Simulation summary

crystal	space group	theory	result
Sc6FeCu5	Immm	r2SCAN meta-GGA	volume 16.8 Å³ per atom
CrGaAg₂F₈	Cmmm	r2SCAN+U	mean Bader basin volume (Ag) 18.9 Å³; mean Bader basin volume (Ga) 6.8 Å³; mean Bader basin volume (Cr) 7.8 Å³; mean Bader basin volume (F) 14.6 Å³
C₇H₁₃BCl₃NTi	P2₁	r2SCAN + spin-orbit coupling	valence spin splitting 1 meV; conduction spin splitting 2 meV
C₂₄H₂₀N₂O₁₂	P1̄	r2SCAN+rVV10	bulk over shear modulus 2.53; longitudinal sound speed 4.63 km/s; transverse sound speed 2.35 km/s; mean sound speed 2.64 km/s; Debye temperature 375 K; minimum lattice thermal conductivity 1.2 W/(m K)
Hf3NiRu2GaAl2	Amm2	r2SCAN meta-GGA	mean Bader basin volume (Hf) 13.7 Å³; mean Bader basin volume (Ni) 21.2 Å³; mean Bader basin volume (Ru) 24.3 Å³; mean Bader basin volume (Ga) 16.0 Å³; mean Bader basin volume (Al) 9.4 Å³
Rh₂Ni₃La	Cmmm	r2SCAN meta-GGA	absorption of a small sphere in water (400 to 700 nm) 15 μm²/μm³; absorption of a small sphere in water (700 to 1350 nm) 3.5 μm²/μm³
Al₃Ni₂V	P4/mmm	r2SCAN meta-GGA	resistivity times mean free path along worst axis 33.8 ×10⁻¹⁶ Ω m²
PaS₃	P2₁/m	r2SCAN+rVV10	elastic constant (C46) 17.7 GPa